First-principles data

formula & space group & system & theory & remark & energy of formation [eV] \\
\hline
In3AlGa2P3As3 & P31m & neutral H interstitial, 36-atom cell, from the pure elements & DFT (r2SCAN) & doubtful: it includes the strain energy of another functional's geometry & 1.48 \\
trigonal MgZnO₂ & P3m1, trigonal & neutral Mg self-interstitial, 36-atom supercell, elemental reference states & DFT-PBEsol & - & 0.89 \\
In2AlSb3 & P3m1 & neutral In vacancy (site 2 of 2), 24-atom cell, from the pure elements & PET-OMat-S (machine-learned potential) & - & 2.20 \\
trigonal WMoS₂Te₂ & P3m1, trigonal & neutral missing Mo atom, 24-atom supercell, elemental reference states & DFT (LDA) & doubtful: it includes the strain energy of another functional's geometry & 4.18 \\